First-principles data

- NiCu2SiO5 (201) [C2/m]: r²SCAN+U surface energy 1.02 J m-2
- In2Eu4N (100) [I41/amd]: DFT (r2SCAN) surface energy 0.72 J m-2
- L21 InNi2Sc (111), without spin polarization: DFT (r2SCAN) surface energy 1.68 J m-2
- orthorhombic CoLa2O4 (001) [Cmce]: DFT (r2SCAN) surface energy 0.98 J m-2
- Pd5Ta (310) [C2/m]: DFT (r2SCAN) surface energy 1.78 J m-2
- MgHf3N [Cmcm], (001) surface: DFT (r2SCAN) surface energy 1.66 J m-2
- PbPd5P (001) [P4/mmm]: DFT (r2SCAN) surface energy 1.05 J m-2
- Zr3SiC (011) [Cmcm]: DFT (r2SCAN) surface energy 1.97 J m-2
- W5Ta6Ti (001) [Immm]: DFT (r2SCAN) surface energy 2.89 J m-2
- BaHf7RuO16 [P1], (1-20) surface: DFT (r2SCAN) (remark: may be polar) surface energy 0.97 J m-2
- CaMgPt2P2 [Pmc21], (110) surface: DFT (r2SCAN) surface energy 1.13 J m-2
- Ni5GaAl2 [Cmmm], (110) surface, no spin: DFT (r2SCAN) surface energy 2.08 J m-2
- BiSnLa (150) [Cmcm]: r²SCAN+rVV10 surface energy 0.92 J m-2
- SnTbGe (111) [Cmcm]: r²SCAN+rVV10 surface energy 1.05 J m-2
- IrCeGe (101) [Pnma]: DFT (r2SCAN) surface energy 1.05 J m-2
- SnSrLi2Te4 (001) [I-42m]: DFT (r2SCAN) surface energy 0.33 J m-2